Simulation summary

Formula & Space group & Functional & Remark & net magnetization [Bohr magnetons per atom] \\
\hline
AlB2-type chromium diboride & P6/mmm & r²SCAN & - & 0.00 \\
Ba$_2$NiO$_6$Sb & R$\bar{3}$m & r²SCAN & - & 0.00 \\
P$_2$S$_4$Se & I$\bar{4}$ & r²SCAN & - & 0.00 \\
O$_4$TcTi & P2$_1$2$_1$2 & r²SCAN+U & - & 0.00 \\
Cr$_2$GeZn & P4/mmm & r²SCAN & - & 0.00 \\
Cu$_2$LaV$_2$ & Pmmm & r²SCAN & - & 0.00 \\
BaCrMnO$_6$ & P$\bar{1}$ & r²SCAN+U & the magnetic order is undecided & 0.33 \\
VPO$_4$·2H$_2$O & P2$_1$/c & r²SCAN+U & the magnetic order is undecided & 0.17 \\